| Formula | System | Functional | Remark | Result |
|---|---|---|---|---|
| bare Ir(111) | band of the Ir-O stretch of O bonded to Ir and Mo (one mode per cell) at the reacting site after the step MoO2Cl* → MoO2* + Cl* (earlier: MoO2Cl2 dissociates at its bond to Cl), 1.0 nm² cell | rev-vdW-DF2 | not checked against measurements; the product may have lower forms | IR band intensity per simulation cell (electric field along the surface normal) 5.5 km/mol |
| hydroxylated α-cristobalite SiO2(101) (single silanols, 4.9 OH/nm²) | band of the O-H stretch of OH bonded to Si (mixed with the O-H stretch of OH bonded to B and Hf; 2 modes per cell) at the reacting site after the step B-O-H* + HfCl4 → B-O-HfCl3* + HCl (earlier: BCl3 binds at O-H and loses Cl as HCl, then H2O replaces the grafted group's Cl with OH, releasing HCl (twice)), cell covering 1.6 square nanometres | r2SCAN+rVV10 | not checked against measurements; the product may have lower forms | IR band intensity per simulation cell (electric field along the surface normal) 13 km/mol |
| bare Mo(110) | band of the bend of CH bonded to two C and Mo (the 5th highest in wavenumber of 6 such; one mode per cell) at the reacting site after the step aniline → NHPh* + H* (aniline dissociates at a bond to H), 1.1 nm² cell | rev-vdW-DF2 | not checked against measurements; the product may have lower forms | IR band intensity per simulation cell (electric field along the surface normal) 2.4 km/mol |
| bare (0001)-oriented β-Si3N4 surface | band of the rock of CH3 bonded to C (mixed with the rock of CH3 bonded to N; rock of CH2 bonded to C and N; the highest in wavenumber of 3 such; 2 modes per cell) at the reacting site after the step Hf(NEtMe)4 → Hf(NEtMe)3* + NEtMe*, cell covering 1.5 square nanometres | DFT-PBEsol | not checked against measurements; the product may have lower forms | IR band intensity per simulation cell (electric field along the surface normal) 4.3 km/mol |
| bare Ru(0001) surface | band of the symmetric Ru-O stretch of O bonded to C and two Ru (mixed with the skeletal bend at Ru bonded to O and 9 Ru; one mode per cell) at the reacting site after the step OMe* → H2C=O* + H* (earlier: OMe is adsorbed alone), cell covering 1.0 square nanometres | r2SCAN+rVV10 | not checked against measurements; the product may have lower forms | IR band intensity per simulation cell (electric field along the surface normal) 2.4 km/mol |
| a-InGaZnO4 with 6.9 surface OH sites per nm² | band of the O-H stretch of hydrogen-bonded OH bonded to Ga and In (the higher in wavenumber of 2 such; one mode per cell) at the reacting site before the step O-SiH2(NEt2)* + H2O → O-SiH2(OH)* + HNEt2 (earlier: SiH2(NEt2)2 binds at O-H and loses NEt2 as HNEt2), cell covering 1.2 square nanometres | DFT-PBEsol | not checked against measurements; one small patch, and a learned potential made the glass; rough, from few k-points | absolute IR intensity A per cell (E ∥ surface, both directions summed) 2000 km/mol |
| bare Rh(111) | band of the in-plane vibration of H bonded to three Rh (the lower in wavenumber of 2 such; one mode per cell) at the reacting site before the step Et* + H* → C2H6 (earlier: C2H6 dissociates at a bond to H), 1.0 nm² cell | r2SCAN+rVV10 | not checked against measurements | IR band intensity per simulation cell (electric field along the surface normal) 0.0 km/mol |
| dimerized Ge(100)-(2×1) slab with one Ge–OH and one Ge–H bond per dimer (all Ge–OH on the same side of the row) | band of the O-H stretch of weakly hydrogen-bonded OH bonded to Ge (one mode per cell) at the reacting site after the step O-H* + HfCl4 → O-HfCl3* + HCl, cell covering 1.3 square nanometres | DFT-PBEsol | not checked against measurements; the product may have lower forms | IR band intensity per simulation cell (electric field along the surface normal) 4.9 km/mol |
| 2×2 adatom structure of clean Si(111) | band of the antisymmetric deformation of SnH3 bonded to Si (2 modes per cell) at the reacting site after the step SnH4(g) → SnH3* + H* (at an adatom and the nearest rest atom (bare Si and bare Si)), cell covering 1.5 square nanometres | rev-vdW-DF2 | not checked against measurements; the product may have lower forms | IR band intensity per simulation cell (electric field along the surface normal) 0.0 km/mol |
| clean Si0.25Ge0.75(001)-2×1 | band of the symmetric C-H stretch of CH3 bonded to Si (one mode per cell) at the reacting site after the step SiH3CH3(g) → SiH2CH3* + H* (at the two atoms of one dimer (bare Si and bare Si)), cell covering 2.5 square nanometres | DFT-PBEsol | not checked against measurements; the product may have lower forms; rough, from few k-points | absolute IR intensity A per cell (E ∥ surface, both directions summed) 3.8 km/mol |
| monoclinic HfO2(001) after amination, bearing bridging NH2 at 3.8 nm⁻² and bridging OH at 3.8 nm⁻² | band of the antisymmetric Hf-O stretch of OH bonded to two Hf (mixed with the antisymmetric Hf-N stretch of NH bonded to three Hf; one mode per cell) at the reacting site after the step N-H* + HfCl4 → N-HfCl3* + HCl, cell covering 1.1 square nanometres | DFT-PBEsol | not checked against measurements; the product may have lower forms; less sure, as it couples to atoms that were held; rough, from few k-points | absolute IR intensity A per cell (E ∥ surface, both directions summed) 8.0 km/mol |
| bare AlN(10-10) surface | band of the C-H stretch of CH3 bonded to N (the 5th highest in wavenumber of 6 such; one mode per cell) at the reacting site after the step Hf(NMe2)4 → Hf(NMe2)3* + NMe2*, cell covering 0.9 square nanometres | HSE06-D3(BJ) | not checked against measurements; this method's intensities are noisy here, and weak ones by twofold or more; the product may have lower forms | IR band intensity per simulation cell (electric field along the surface normal) 0.8 km/mol |